DFT results

According to PBE0-D3(BJ)//ωB97X-D3(BJ), the gas-phase ion-pair formation e⁻ + HfF3(NMe2) → HfF3⁻ + NMe2⁺ (rearranged) + e⁻ (remark: not checked against measurements) has a thermochemical threshold energy at 0 K of 8.74 eV. According to PBEsol on HSE06 geometries, F on O's site next to N on O's site in monoclinic ZrO2 [P21/c] (charge +1, spin 1/2, on the O site with 3 Zr at a mean 2.09 Å and the O site with 3 Zr at a mean 2.09 Å, about C1 symmetry, nucleus: Zr with 5 O at 2.04 to 2.23 Å, 1 F at 2.20 Å and 1 N at 2.20 Å, 2.2 Å from the atom with the most spin) (remark: this charge is never the stable one) has a quadrupole coupling eQVzz/h of ⁹¹Zr of -36.6 MHz and a net spin on the atom (in its Voronoi cell) of -0.008 electrons.